Simulation summary

2-atom Nb cluster on Si(100)-(2×1):H with one H on each dimer atom, lowest form found, including any reaction with the surface / HSE06+D3(BJ)//r2SCAN+rVV10 (remark: the same calculation in r2SCAN+rVV10 missed its lab check; an atom lies within the surface; the lowest form lies wholly beneath the top layer; it reacts with the surface, and a lower structure may well be missing) / energy gain per atom on clustering of isolated adatoms (positive if clustering is favourable): 0.57 eV / cohesive energy per atom of the adsorbed cluster, including its bonding to the surface, vs. free atoms (positive = bound): 4.88 eV
3-atom aluminum cluster supported on β-Si$_3$N$_4$(10-10) bearing 4.5 NH$_2$ and 4.5 NH per square nanometre, lowest form found, unreacted with the surface / rev-vdW-DF2 (remark: the same calculation in r2SCAN+rVV10 missed its lab check; may include a change of the surface itself; the flat form isn't level) / energy gain per atom on clustering of isolated adatoms (positive if clustering is favourable): 0.85 eV